Simulation summary

RbNa2BaH5 (P4/mmm)
functional: the learned potential PET-MAD, at its own relaxed structure and not DFT's
equilibrium volume predicted by a machine-learned interatomic potential: 19.17 Å^3/atom
formation energy from a machine learning potential at its own optimized geometries: -0.395 eV atom⁻¹
ML-potential decomposition energy (negative if stable, all structures relaxed with the same potential): 8 meV per atom